| compound | symmetry | theory | calculated energy band gap [eV] |
|---|---|---|---|
| V$_3$Te$_2$ | No. 139 | r2SCAN+rVV10 | 0.0 |
| TiPbBa$_2$O$_6$ | No. 6 | G0W0 with spin-orbit coupling | 2.3 |